r²SCAN gives Th2CuGa2Si3 in P3m1 a bulk modulus B0 of 103 GPa. r2SCAN+rVV10 predicts that ordered As2Te0.5Se2.5 in Cm has a total (electronic + ionic) dielectric constant ε0 for screening of a point charge of 51.0.